Boltzmann equation in r²SCAN+rVV10 predicts that Ag2CdSiTe4 (I-4) has a ratio of coherence conductivity κc to total lattice thermal conductivity κL at room temperature (BTE with the r2SCAN functional) of 12.57 %, a max-to-min anisotropy ratio of the phonon thermal conductivity at room temperature from r²SCAN BTE calculations of 1.13, a r2SCAN BTE phonon thermal conductivity κph in the direction of poorest heat conduction at room temperature of 0.73 W/m·K, a mean ratio of phonon line width to phonon frequency at room temperature (DFT-BTE, r2SCAN) of 5.13 % and a directionally averaged lattice thermal conductivity κL at room temperature from the r2SCAN phonon BTE of 0.80 W/m·K.

Boltzmann equation in r²SCAN predicts that titanite-type AlCaSiO4F has a ratio of coherence conductivity κc to total lattice thermal conductivity κL at room temperature (BTE with the r2SCAN functional) of 8.92 %, a max-to-min anisotropy ratio of the phonon thermal conductivity at room temperature from r²SCAN BTE calculations of 1.64, a r2SCAN BTE phonon thermal conductivity κph in the direction of poorest heat conduction at room temperature of 5.70 W/m·K, a mean ratio of phonon line width to phonon frequency at room temperature (DFT-BTE, r2SCAN) of 1.81 % and a directionally averaged lattice contribution to the thermal conductivity at room temperature (DFT, r2SCAN) of 7.38 W/m·K.

Boltzmann equation in r²SCAN predicts that SrGa4O7 (C2/c) has a ratio of coherence conductivity κc to total lattice thermal conductivity κL at room temperature (BTE with the r2SCAN functional) of 8.82 %, a max-to-min anisotropy ratio of the phonon thermal conductivity at room temperature from r²SCAN BTE calculations of 1.67, a r2SCAN BTE phonon thermal conductivity κph in the direction of poorest heat conduction at room temperature of 3.84 W/m·K, a mean ratio of phonon line width to phonon frequency at room temperature (DFT-BTE, r2SCAN) of 1.71 % and a directionally averaged lattice contribution to the thermal conductivity at room temperature (DFT, r2SCAN) of 4.87 W/m·K.

Boltzmann equation in r²SCAN+rVV10 gives wurtz-stannite CdCu2SiSe4 a ratio of coherence conductivity κc to total lattice thermal conductivity κL at room temperature (BTE with the r2SCAN functional) of 4.30 %, a max-to-min anisotropy ratio of the phonon thermal conductivity at room temperature from r²SCAN BTE calculations of 1.47, a r2SCAN BTE phonon thermal conductivity κph in the direction of poorest heat conduction at room temperature of 2.16 W/m·K, a mean ratio of phonon line width to phonon frequency at room temperature (DFT-BTE, r2SCAN) of 3.16 % and a directionally averaged lattice thermal conductivity κL at room temperature from the r2SCAN phonon BTE of 2.78 W/m·K.

Boltzmann equation in r²SCAN predicts that wolframite-type TaScO4 (P2/c, No. 13) has a ratio of coherence conductivity κc to total lattice thermal conductivity κL at room temperature (BTE with the r2SCAN functional) of 4.09 %, a max-to-min anisotropy ratio of the phonon thermal conductivity at room temperature from r²SCAN BTE calculations of 1.76, a r2SCAN BTE phonon thermal conductivity κph in the direction of poorest heat conduction at room temperature of 6.75 W/m·K, a mean ratio of phonon line width to phonon frequency at room temperature (DFT-BTE, r2SCAN) of 1.58 %, a directionally averaged lattice thermal conductivity κL at room temperature from the r2SCAN phonon BTE of 9.45 W/m·K and a r²SCAN κl,avg at room temperature and grain size d = 20 nm of 4.03 W/m·K.

Boltzmann equation in r²SCAN predicts that rhodium uranium oxide (Rh2UO6) (P42/mnm, No. 136) has a ratio of coherence conductivity κc to total lattice thermal conductivity κL at room temperature (BTE with the r2SCAN functional) of 1.43 %, a lattice thermal conductivity anisotropy κ_max/κ_min at room temperature (r2SCAN) of 1.12, a lattice thermal conductivity along the least conductive direction at room temperature (r2SCAN) of 21.04 W/m·K, an average frequency-normalised phonon broadening at room temperature at the r2SCAN level of 0.7 % and a directionally averaged lattice thermal conductivity κL at room temperature from the r2SCAN phonon BTE of 21.86 W/m·K.

Boltzmann equation in r²SCAN predicts that chalcopyrite MgGeP2 has a ratio of coherence conductivity κc to total lattice thermal conductivity κL at room temperature (BTE with the r2SCAN functional) of 0.93 %, a max-to-min anisotropy ratio of the phonon thermal conductivity at room temperature from r²SCAN BTE calculations of 1.14, a r2SCAN BTE phonon thermal conductivity κph in the direction of poorest heat conduction at room temperature of 22.56 W/m·K, a mean ratio of phonon line width to phonon frequency at room temperature (DFT-BTE, r2SCAN) of 0.67 % and a directionally averaged lattice contribution to the thermal conductivity at room temperature (DFT, r2SCAN) of 23.6 W/m·K.

Boltzmann equation in r²SCAN predicts that yttrium gallium telluride (Y3GaTe2) (Immm, No. 71) has a ratio of coherence conductivity κc to total lattice thermal conductivity κL at room temperature (BTE with the r2SCAN functional) of 1.76 % and a mean ratio of phonon line width to phonon frequency at room temperature (DFT-BTE, r2SCAN) of 0.67 %.

Boltzmann equation in r²SCAN predicts that barium lutetium oxide (Ba2Lu2O5) (Ima2, No. 46) has a ratio of coherence conductivity κc to total lattice thermal conductivity κL at room temperature (BTE with the r2SCAN functional) of 13.97 %, a max-to-min anisotropy ratio of the phonon thermal conductivity at room temperature from r²SCAN BTE calculations of 1.09, a r2SCAN BTE phonon thermal conductivity κph in the direction of poorest heat conduction at room temperature of 2.46 W/m·K, a mean ratio of phonon line width to phonon frequency at room temperature (DFT-BTE, r2SCAN) of 3.43 % and a directionally averaged lattice contribution to the thermal conductivity at room temperature (DFT, r2SCAN) of 2.57 W/m·K.

Measurements on CaF2 (cubic, Fm-3m) find a thermal conductivity of 9.71 W/(m K) (single crystal, 309 K). Boltzmann equation in r²SCAN gives calcium fluoride (CaF2) (Pnma, No. 62) a ratio of coherence conductivity κc to total lattice thermal conductivity κL at room temperature (BTE with the r2SCAN functional) of 23.42 %, a max-to-min anisotropy ratio of the phonon thermal conductivity at room temperature from r²SCAN BTE calculations of 1.07, a r2SCAN BTE phonon thermal conductivity κph in the direction of poorest heat conduction at room temperature of 2.72 W/m·K, a mean ratio of phonon line width to phonon frequency at room temperature (DFT-BTE, r2SCAN) of 4.57 %, a directionally averaged lattice thermal conductivity κL at room temperature from the r2SCAN phonon BTE of 2.83 W/m·K and a r²SCAN κl,avg at room temperature and grain size d = 20 nm of 2.21 W/m·K.

Boltzmann equation in r²SCAN gives bismuth zinc oxide (BiZnO3) (R3, No. 146) a ratio of coherence conductivity κc to total lattice thermal conductivity κL at room temperature (BTE with the r2SCAN functional) of 28.00 %, a max-to-min anisotropy ratio of the phonon thermal conductivity at room temperature from r²SCAN BTE calculations of 1.08, a r2SCAN BTE phonon thermal conductivity κph in the direction of poorest heat conduction at room temperature of 1.90 W/m·K, a mean ratio of phonon line width to phonon frequency at room temperature (DFT-BTE, r2SCAN) of 6.90 % and a directionally averaged lattice contribution to the thermal conductivity at room temperature (DFT, r2SCAN) of 1.99 W/m·K.

Boltzmann equation in r²SCAN predicts that Sc2ZnS4 thiospinel has a ratio of coherence conductivity κc to total lattice thermal conductivity κL at room temperature (BTE with the r2SCAN functional) of 3.75 %, a max-to-min anisotropy ratio of the phonon thermal conductivity at room temperature from r²SCAN BTE calculations of 1.00, a lattice thermal conductivity along the least conductive direction at room temperature (r2SCAN) of 9.00 W/m·K, a mean ratio of phonon line width to phonon frequency at room temperature (DFT-BTE, r2SCAN) of 1.52 % and a directionally averaged lattice thermal conductivity κL at room temperature from the r2SCAN phonon BTE of 9.05 W/m·K.

Boltzmann equation in r²SCAN predicts that TaMgLaCaO6 (Pc, No. 7) has a ratio of coherence conductivity κc to total lattice thermal conductivity κL at room temperature (BTE with the r2SCAN functional) of 14.33 %, a lattice thermal conductivity anisotropy κ_max/κ_min at room temperature (r2SCAN) of 1.23, a lattice thermal conductivity along the least conductive direction at room temperature (r2SCAN) of 3.00 W/m·K, an average frequency-normalised phonon broadening at room temperature at the r2SCAN level of 2.6 % and a directionally averaged lattice thermal conductivity κL at room temperature from the r2SCAN phonon BTE of 3.36 W/m·K.

Boltzmann equation in r²SCAN gives Nd2GeO5 (P21/c, No. 14) a ratio of coherence conductivity κc to total lattice thermal conductivity κL at room temperature (BTE with the r2SCAN functional) of 33.73 %, a max-to-min anisotropy ratio of the phonon thermal conductivity at room temperature from r²SCAN BTE calculations of 1.21, a r2SCAN BTE phonon thermal conductivity κph in the direction of poorest heat conduction at room temperature of 1.37 W/m·K, a mean ratio of phonon line width to phonon frequency at room temperature (DFT-BTE, r2SCAN) of 3.59 % and a directionally averaged lattice contribution to the thermal conductivity at room temperature (DFT, r2SCAN) of 1.5 W/m·K.

Boltzmann equation in r²SCAN gives lithium manganese iron oxide (LiMnFeO4) (Imma, No. 74) a ratio of coherence conductivity κc to total lattice thermal conductivity κL at room temperature (BTE with the r2SCAN functional) of 3.04 % and an average frequency-normalised phonon broadening at room temperature at the r2SCAN level of 1.6 %.

Boltzmann equation in r²SCAN gives copper beryllium tin telluride (Cu2BeSnTe4) (I-4, No. 82) a ratio of coherence conductivity κc to total lattice thermal conductivity κL at room temperature (BTE with the r2SCAN functional) of 0.66 %, a max-to-min anisotropy ratio of the phonon thermal conductivity at room temperature from r²SCAN BTE calculations of 1.13, a r2SCAN BTE phonon thermal conductivity κph in the direction of poorest heat conduction at room temperature of 7.74 W/m·K, a mean ratio of phonon line width to phonon frequency at room temperature (DFT-BTE, r2SCAN) of 1.10 % and a directionally averaged lattice contribution to the thermal conductivity at room temperature (DFT, r2SCAN) of 8.4 W/m·K.

Boltzmann equation in r²SCAN+rVV10 gives indium tin sulfide (InSnS3) (P-31m, No. 162) a ratio of coherence conductivity κc to total lattice thermal conductivity κL at room temperature (BTE with the r2SCAN functional) of 4.21 %, a κ_lat anisotropy (most conductive over least conductive direction) at room temperature in r2SCAN with a dispersion correction of 4.85, a r2SCAN BTE phonon thermal conductivity κph in the direction of poorest heat conduction at room temperature of 1.17 W/m·K, a mode-averaged phonon linewidth normalized by frequency at room temperature in r2SCAN with van der Waals corrections of 2.5 % and a directionally averaged lattice thermal conductivity κL at room temperature from the r2SCAN phonon BTE of 4.18 W/m·K.

Boltzmann equation in r²SCAN+rVV10 predicts that Mg2CdZn2S5 (I-4m2) has a ratio of coherence conductivity κc to total lattice thermal conductivity κL at room temperature (BTE with the r2SCAN functional) of 2.00 %, a max-to-min anisotropy ratio of the phonon thermal conductivity at room temperature from r²SCAN BTE calculations of 1.72, a r2SCAN BTE phonon thermal conductivity κph in the direction of poorest heat conduction at room temperature of 6.20 W/m·K, a mean ratio of phonon line width to phonon frequency at room temperature (DFT-BTE, r2SCAN) of 1.40 % and a directionally averaged lattice thermal conductivity κL at room temperature from the r2SCAN phonon BTE of 9.18 W/m·K.

Boltzmann equation in r²SCAN+rVV10 gives AlCu2BS4 (I-4, No. 82) a ratio of coherence conductivity κc to total lattice thermal conductivity κL at room temperature (BTE with the r2SCAN functional) of 1.78 %, a max-to-min anisotropy ratio of the phonon thermal conductivity at room temperature from r²SCAN BTE calculations of 1.14, a r2SCAN BTE phonon thermal conductivity κph in the direction of poorest heat conduction at room temperature of 7.31 W/m·K, a mean ratio of phonon line width to phonon frequency at room temperature (DFT-BTE, r2SCAN) of 1.81 % and an average lattice thermal conductivity at room temperature (r2SCAN+rVV10) of 7.7 W/m·K.

Boltzmann equation in r²SCAN gives GaAlN2 (P3m1) a ratio of coherence conductivity κc to total lattice thermal conductivity κL at room temperature (BTE with the r2SCAN functional) of 0.03 %, a max-to-min anisotropy ratio of the phonon thermal conductivity at room temperature from r²SCAN BTE calculations of 1.60, a r2SCAN BTE phonon thermal conductivity κph in the direction of poorest heat conduction at room temperature of 132.81 W/m·K, an average frequency-normalised phonon broadening at room temperature at the r2SCAN level of 0.3 % and a directionally averaged lattice thermal conductivity κL at room temperature from the r2SCAN phonon BTE of 186.23 W/m·K.

Boltzmann equation in r²SCAN predicts that rubidium zinc oxide (Rb2Zn3O4) (C2/c, No. 15) has a ratio of coherence conductivity κc to total lattice thermal conductivity κL at room temperature (BTE with the r2SCAN functional) of 11.49 %, a max-to-min anisotropy ratio of the phonon thermal conductivity at room temperature from r²SCAN BTE calculations of 1.50, a lattice thermal conductivity along the least conductive direction at room temperature (r2SCAN) of 2.08 W/m·K, a mean ratio of phonon line width to phonon frequency at room temperature (DFT-BTE, r2SCAN) of 2.59 % and a directionally averaged lattice thermal conductivity κL at room temperature from the r2SCAN phonon BTE of 2.47 W/m·K.

Boltzmann equation in r²SCAN predicts that BaSiO3 (R-3m, No. 166) has a ratio of coherence conductivity κc to total lattice thermal conductivity κL at room temperature (BTE with the r2SCAN functional) of 15.28 %, a lattice thermal conductivity anisotropy κ_max/κ_min at room temperature (r2SCAN) of 1.74, a lattice thermal conductivity along the least conductive direction at room temperature (r2SCAN) of 3.33 W/m·K, an average frequency-normalised phonon broadening at room temperature at the r2SCAN level of 5.4 % and a directionally averaged lattice thermal conductivity κL at room temperature from the r2SCAN phonon BTE of 4.16 W/m·K.

Boltzmann equation in r²SCAN predicts that lithium scandium oxide (LiScO2) (I41/amd, No. 141) has a ratio of coherence conductivity κc to total lattice thermal conductivity κL at room temperature (BTE with the r2SCAN functional) of 11.59 %, a max-to-min anisotropy ratio of the phonon thermal conductivity at room temperature from r²SCAN BTE calculations of 1.05, a r2SCAN BTE phonon thermal conductivity κph in the direction of poorest heat conduction at room temperature of 5.65 W/m·K, an average frequency-normalised phonon broadening at room temperature at the r2SCAN level of 6.3 % and a directionally averaged lattice contribution to the thermal conductivity at room temperature (DFT, r2SCAN) of 5.82 W/m·K.

Boltzmann equation in r²SCAN gives Zr3Al3N (Fd-3m) a ratio of coherence conductivity κc to total lattice thermal conductivity κL at room temperature (BTE with the r2SCAN functional) of 3.00 % and an average frequency-normalised phonon broadening at room temperature at the r2SCAN level of 0.5 %.